magnesium cadmium hydride (Mg$_{3}$CdH$_{8}$) [Cmmm] / PBEsol / enthalpy of formation: -0.08 eV atom⁻¹
Nb$_{4}$ScLaK$_{2}$O$_{12}$ [I4/mmm] / r2SCAN / enthalpy of formation: -2.84 eV atom⁻¹
SnGeSSe, isolated sheet / PBEsol / enthalpy of formation: -0.28 eV atom⁻¹
tantalum oxide (Ta$_{2}$O$_{5}$) [Cmmm] / PBEsol (remark: doubtful: it includes the strain energy of another functional's geometry) / enthalpy of formation: -2.89 eV atom⁻¹ [experimental value: Ta2O5 (β): formation enthalpy -489 kcal/mol (powder, 298.15 K, combustion bomb calorimetry)]
HfTiN2 [Pmmn] / LDA (remark: doubtful: it includes the strain energy of another functional's geometry) / enthalpy of formation: -2.39 eV atom⁻¹
molybdenum tungsten oxide (Mo$_{2}$WO$_{9}$) [Cmmm] / r2SCAN+rVV10 / enthalpy of formation: -2.07 eV atom⁻¹
tin niobium vanadium sulfide (SnNbVS$_{6}$) [Cm] / PBE+D3(BJ) / enthalpy of formation: -0.84 eV atom⁻¹
TiCrCl6, sheet / PBEsol / enthalpy of formation: -1.44 eV atom⁻¹
barium hafnium zirconium oxide (Ba$_{8}$HfZrO$_{12}$) [R$\bar{3}$] / PW91 (remark: doubtful: it includes the strain energy of another functional's geometry) / enthalpy of formation: -2.97 eV atom⁻¹
magnesium zinc oxide (MgZn$_{3}$O$_{4}$) [Pm] / PBE / enthalpy of formation: -1.75 eV atom⁻¹
Al4As3P [P-43m] / r2SCAN / enthalpy of formation: -0.66 eV atom⁻¹
AuCuSn8 [C222] / PBEsol / enthalpy of formation: -0.07 eV atom⁻¹